{"compound": "Ca4Mg4SnGe3", "space_group": "I4mm", "method": "SCAN+rVV10", "remark": "doubtful: the gap is so narrow that the bands may be inverted", "CBM effective mass [m0]": 0.44}
{"compound": "PbCd2S3", "space_group": "Imm2", "method": "PBEsol", "CBM effective mass [m0]": 0.63}
{"compound": "Ba2Sb2S5", "space_group": "P2_1/c", "method": "LDA", "CBM effective mass [m0]": 0.51}
{"compound": "CsRbK2ZnAs2", "space_group": "R3m", "method": "PBEsol", "CBM effective mass [m0]": 0.25}